DFT results

BaLaCuSe<sub>4</sub> [I4mm]
functional: PBEsol
near-Fermi-level density of states (DOS, window half-width ≈ 0.2 eV): 0.259 states/eV per atom
modulus of rigidity (Hill average): 27.44 GPa
Hill-averaged Young's modulus: 72.23 GPa
C11: 99.52 GPa
C12: 56.69 GPa
C13: 40.70 GPa

SrPbO2 [Pmmn], on the lattice of SrSnO2
functional: r2SCAN
remark: without LO-TO splitting
ω<sub>max</sub>(Γ): 627 cm-1

Bi<sub>2</sub>OSe<sub>2</sub> [C2/m]
functional: rVV10
remark: without LO-TO splitting
ω<sub>max</sub>(Γ): 507 cm-1

CaZr2Ir2 [I4/mmm], +1.5% biaxial strain in the (001) plane
functional: r2SCAN
computed E<sub>gap</sub>: 0.0 eV

MnNi<sub>3</sub>S<sub>4</sub> [P-43m]
functional: r2SCAN
lowest ω<sub>opt</sub>(Γ) (< 0 if imaginary): 125.9 cm-1

SiC [C2/m], ε = -3.6% along [100], all other strain components zero
functional: HSE06
lowest ω<sub>opt</sub>(Γ) (< 0 if imaginary): 225.1 cm-1

In3Al2P5 [I-4m2], +2% biaxial strain in the (001) plane, other dimensions held
functional: PET-OMat-S (machine-learned potential)
E<sub>strain</sub>: 8.680 meV atom⁻¹
direction-averaged in-plane stress σ<sub>ip</sub> (positive for tension): 2.766 GPa

TaCu<sub>3</sub> [Pm-3m], in the VCu<sub>3</sub> lattice
functional: r2SCAN
average nearest-neighbor distance: 2.611 Å
average Ta-site bond length (12 nearest neighbors): 2.611 Å

ScGaAlN3 [P-3m1]
functional: LDA
computed minimum direct band gap: 1.108 eV

V<sub>2</sub>CGa [R-3m]
functional: r2SCAN+SOC
atomic volume: 12 A^3/atom

Cd3Ga3As3SeS2 [Cm], on the lattice of Cd3Ga3Sb3SeS2
functional: HSE06
computed E<sub>gap</sub>: 0.5 eV

Zn<sub>2</sub>P [C2/m]
functional: PBEsol
near-Fermi-level density of states (DOS, window half-width ≈ 0.4 eV): 0.291 states/eV per atom
maximum zone-centre phonon frequency ω<sub>max</sub> of the modelled cell: 462.8 cm-1

ZnCN<sub>2</sub> [I-42d], ε = -1.5% along [110], all other strain components zero
functional: r2SCAN
static ε<sub>r</sub>: 7

CuZnHgBTe<sub>4</sub> [I-4]
functional: r2SCAN
mass density: 6.726 g/cm³
average nearest-neighbor distance: 2.445 Å
cell parameter a: 6.069 Å
lattice constant c: 11.41 Å
average first-shell bond length around the Te site: 2.299 Å

3R-NbS2 [R3m], +1.5% shear strain between [11-20] and [0001]
functional: r2SCAN+D3(BJ)
lowest ω<sub>opt</sub>(Γ) (< 0 if imaginary): 218.7 cm-1

CsRb<sub>2</sub>Na<sub>3</sub>P<sub>2</sub> [R-3m]
functional: MACE-MPA-0 (machine-learned potential)
heat of formation: -0.2 eV per atom